{"formula": "clean (111) surface of iridium", "case": "O atom (bonded to C and Ti, and to Ir of the surface; one of 3 alike) of intact adsorbed Ti(OMe)4, adsorbate coverage of 0.98 per nm²", "xc": "PBEsol ΔSCF on r²SCAN+rVV10 geometries", "remark": "not checked against measurements", "core-level O 1s binding-energy shift (relative to O bonded to C and Ti in gaseous Ti(OMe)4, after adding the adsorbate-free surface's work function) [eV]": -0.28}
{"formula": "hydroxylated m-HfO2 (-111) bearing 2.3 on-top OH/nm² and 2.3 bridge-bonded OH/nm²", "case": "recoil ejection of O from the surface, one trajectory with 10.97 eV imparted along the outward normal to O lying 1.75 Å below the uppermost atom and held to the surface by 3 O-Hf bonds, 1.31 nm² surface cell at 0 K", "xc": "r²SCAN molecular dynamics", "force on oxygen directed back towards the surface at 4.77 fs [eV/Å]": 4.25, "force on oxygen directed back towards the surface at 10.07 fs [eV/Å]": 5.55, "force on oxygen directed back towards the surface at 15.37 fs [eV/Å]": 4.96, "force on oxygen directed back towards the surface at 23.38 fs [eV/Å]": 2.38, "force on oxygen directed back towards the surface at 32.38 fs [eV/Å]": 1.17, "force on oxygen directed back towards the surface at 42.88 fs [eV/Å]": 0.81}
{"formula": "(0001) face of bare ruthenium", "case": "ordered monolayer of the alcohol C10H5F17O (R-OH → RO* + ½ H2, R = 1H,1H,2H,2H-perfluorodecyl), 2.65 molecules/nm², 1 per cell", "xc": "rev-vdW-DF2", "number of gauche defects in the chains [per cell]": 0, "average number of molecule–surface bonds [per molecule]": 3, "bond length ⟨r(O_mol–Ru_surf)⟩ [Å]": 2.18}
{"formula": "quartz (silica)", "sg": "P3_221", "case": "F-N pair (F_i–N_O), total magnetization (μB): 1 for q = -1, 0 for q = -2", "xc": "r2SCAN meta-GGA", "remark": "it has rearranged away from the named sites; the pair isn't bound at some charges; such values missed their lab check", "structural relaxation energy of the q = -1 state from the atomic positions of the q = -2 state [eV]": 1.57, "structural relaxation energy of the q = -2 state from the atomic positions of the q = -1 state [eV]": 2.38}
{"formula": "H12Si108 model of a-Si:H with 10% H", "case": "reaction Si-H + CH3OH → Si-OCH3 + H2 of one molecule with one Si-H bond, one 1.5 Å Si–H bond picked for a low transition state, attacked Si bonded to H at 1.50 Å and Si at 2.35, 2.45 and 2.49 Å, leaving H bonded to 1 Si", "xc": "rev-vdW-DF2 on r²SCAN+rVV10 geometries", "remark": "the same calculation in r2SCAN+rVV10 missed its lab check on reaction energies; a learned potential made the glass; some cells of the glass have a lower form; counted from a lower form of the glass", "net reaction energy (zero at infinitely separated molecule and glass, byproduct evolved as free gas, exothermic negative) [eV]": -0.80}
{"formula": "zinc-blende GaAs", "sg": "F-43m", "case": "B on Ga's site next to a vacancy of Ga, charge 0, spin 3/2, about Cs symmetry, nucleus: As with 3 Ga at 2.45 to 2.46 Å, 4.33 Å from the atom with the most spin", "xc": "DD-PBE0 on HSE06 geometries", "remark": "the ground state is unsure", "net spin within the atom's Voronoi cell [electrons]": 0.511}
{"formula": "clean In0.5Ga0.5As(110)", "case": "surface Ga atom (bonded to 3 As, and to O of the adsorbate; 0.6 Å below the adsorbate-free surface's top heavy atom) beside intact adsorbed acetic acid, adsorbate coverage of 0.69 per nm²", "xc": "PBEsol ΔSCF on r²SCAN+rVV10 geometries", "remark": "its lab check passed, but had no case like this; the alloy is an ordered stand-in; its calibration, in a metal, may not carry over", "EB(Ga 2p3/2) (adsorbate-free surface E_vac = 0, calibrated to one experimental line) [eV]": 1121.76}
{"formula": "borosilicate glass with four B to 15 Si (modelled as Si30B8O72)", "case": "reaction Si-O + NH3 → Si-NH2 + H-O of one molecule with one Si-O bond, at one 1.63 Å bond picked for a low transition state and for a low product, with the attacked Si bonded to 4 O, and the leaving O to 1 B and 1 Si at an angle of 137° to the bond", "xc": "r²SCAN on r²SCAN+rVV10 geometries", "remark": "the same calculation in r2SCAN+rVV10 missed its lab check on reaction energies; the glass is a bond-switching model", "overall reaction energy from the free gas molecule and guest-free glass to the product (negative if downhill) [eV]": -0.12}
{"formula": "Cl elimination from adsorbed SiCl2F to adsorbed SiClF on Si-terminated ZrSi2(021) (lattice axes c < a < b)", "xc": "optB88-vdW//rev-vdW-DF2", "remark": "not checked against measurements", "reaction energy relative to isolated adsorbed species, without coadsorbate interactions [eV]": -0.56}
{"formula": "amorphous In-Zn oxide (In:Zn = 1:5)", "case": "Zn atom (neighbours O at 1.90, 1.99 and 2.10 Å; H at 1.61 Å; nearest metal Zn at 2.63 Å; 1.61 Å from the defect) at an O vacancy holding one H (charge +1; as H on metal; the missing O was bonded to 1 In and 3 Zn; nearest metals Zn at 2.1 Å, Zn at 2.2 Å, Zn at 2.4 Å, In at 2.4 Å and Zn at 3.1 Å)", "xc": "HSE06 ΔSCF on r²SCAN geometries", "remark": "not checked against measurements; a learned potential made the glass; without the cell's charged background, about 0.2 eV higher per unit of positive charge", "zinc 2p core-level binding energy minus its mean value in the film without defects [eV]": 0.30}
{"formula": "amorphous Ga-Zn oxide (Ga:Zn = 2:1)", "case": "O atom (neighbours Ga at 1.85 Å (which has 3 O), Ga at 1.92 Å (5 O), Ga at 1.99 Å (5 O); 3.5 Å from the defect) at an O vacancy holding one H (charge -1; as H on metal; the missing O was bonded to 2 Ga and 2 Zn; nearest metals Ga at 1.8 Å, Zn at 2.1 Å, Zn at 2.1 Å, Ga at 2.4 Å and Ga at 3.3 Å)", "xc": "LAK ΔSCF on r²SCAN geometries", "remark": "not checked against measurements; a learned potential made the glass; metals trap two of the electrons; includes a lasting rearrangement of the glass; without the cell's charged background, about 0.2 eV higher per unit of positive charge", "oxygen 1s core-level binding energy minus its mean value in the film without defects [eV]": -0.85}
{"formula": "R3m-structured InGaZnO4 with 7.7×10²⁰ La atoms per cubic centimeter in place of 6.25% of its Ga atoms", "case": "gallium and zinc occupying different crystal layers, neutral dopant superlattice, r2SCAN cell parameters of the undoped host, SOC excluded", "xc": "r2SCAN meta-GGA", "remark": "not checked against measurements", "conduction band velocity renormalization v/v_undoped at the nominal Fermi level for one electron per dopant (corrected for Brillouin-zone folding)": 0.98, "fraction of spectral weight remaining in the unfolded conduction band at the one-electron-per-dopant filling level [%]": 95, "La character of the CB (at EF for 1 e⁻ per dopant) [%]": 0.8, "CB weight on replaced host atom (undoped, at EF for n = N_dopant) [%]": 1.0}